Calculated properties

* orthorhombic Rb2TeSe2(110) surface (space group Cmc2_1), 12.7 Å film: DFT-LDA electron affinity 2.83 eV
* monoclinic Sn2PtS6 (space group C2/m), 2D slab, 1 layer: optB88-vdW electron affinity 5.06 eV
* rhombohedral HfPt2S6 (space group R-3), 2D slab, 1 layer: HSE06+D3 electron affinity 4.34 eV
* scandium thiophosphate, Pb_Sc in a sheet, 1 in 6: optPBE-vdW electron affinity 6.36 eV
* monoclinic CaTl2I4(100) surface (space group C2/m), 6.5 Å film: r2SCAN meta-GGA electron affinity 2.98 eV
* monoclinic MgBeSe2(010) surface (space group Cm), 5.8 Å film: DFT (PBEsol) electron affinity 3.62 eV
* monoclinic SrTeF6(100) surface (space group C2/m), 8.9 Å film: HSE06 hybrid DFT electron affinity 2.13 eV
* BeZnSe2, film, in (010) orientation,, about 8 Å thick ({110} on the underlying cubic axes), with Te for the outermost Se: HSE06 hybrid DFT electron affinity 3.00 eV